Computed values

Calculations on Tl2HgCl4 in P4/mmm with HSE06 yield a calculated least direct gap of 2.53 eV.
With HSE06, we obtain for La₂PtH₄O₂ in Cmce, orthorhombic a calculated least direct gap of 2.21 eV.
Calculations on Ni2GaOF5 in Pca21 with r²SCAN+U yield a calculated least direct gap of 4.05 eV.
With r²SCAN+U, we obtain for La₂ZnNiO₆ in R-3, rhombohedral a calculated least direct gap of 1.64 eV.
Calculations on NaLiBe₂F₆ in C2/c, monoclinic with HSE06 yield a calculated least direct gap of 10.32 eV.
With HSE06, we obtain for cubic perovskite KMnF₃ in Pm-3m, cubic a calculated least direct gap of 5.20 eV.
Calculations on K3SiTe3 in C2/m with r²SCAN+rVV10 yield a calculated least direct gap of 2.45 eV.
With HSE06, we obtain for Li2BeSiO4 in I-4 a calculated least direct gap of 8.47 eV.